Computed values

compound & system & method & remark & XPS chemical shift of Zn 2p3/2 from the substrate component [eV] & initial-state part of BE(Zn 2p3/2) − BE(substrate Zn 2p3/2) [eV] \\
\hline
(0001)-oriented wurtzite-phase ZnO, surface-hydroxylated to 5.6 bridging OH groups/nm² & surface Zn atom (bonded to 3 O, and to N of the adsorbate; 1.2 Å below the adsorbate-free surface's top heavy atom) beside the adsorbed product of the step O-H* + SnMe(NMe2)3 → O-SnMe(NMe2)2* + HNMe2, adsorbate coverage of 0.92 per nm² & r²SCAN ΔSCF on r²SCAN+rVV10 geometries & its lab check passed, but had no case like this; the slab has an unscreened polarization field; the slab's own field lowers the top's lines by roughly 0.2 eV against the substrate's; the product may have lower forms & 0.09 & 0.08 \\